Simulation summary

crystal & system & theory & mean bond length from Ce to F [Å] & mean bond length from Ce to hydroxide [Å] & number of hydrogen bonds donated to the outer waters & number of hydrogen bonds accepted from the outer waters \\
\hline
aqueous [CeF5(OH)]²⁻ ion & oct., spin mult. 1 & B3LYP-D4/C-PCM with 12 explicit outer waters & 2.194 & 2.246 & 0.00 & 8 \\